According to B3LYP-D4/C-PCM, the reaction intermediate for cleavage of the Ti–O bond in Ti(OH)3-OTi(OH)3 (TiO2 cluster model) by HF in aqueous solution (1 further explicit water, etchant at 1 mol/L, a path on which the metal first binds the new group; at this point: with the bond whole and a new group other than water on the metal) has a Ti-O distance (bond to the leaving group) of 1.912 Å, a Ti-F distance (new bond) of 1.857 Å and an angle between the new bond and the bond to the leaving group of 157 degrees.